Simulation summary

Task: estimate the r2SCAN + T-matrix result for a cobalt-on-carbon substitution in zinc-blende SiC (charge +1, Co relaxed off the site, like an interstitial beside a vacancy) (remark: not checked against measurements; the defect's scattering is probably a little low; a charged defect's resonance can depend on the cell's size).
Answer: lowest resonant phonon-scattering frequency, sharp or broad, from the scattering phase shifts 3.0 THz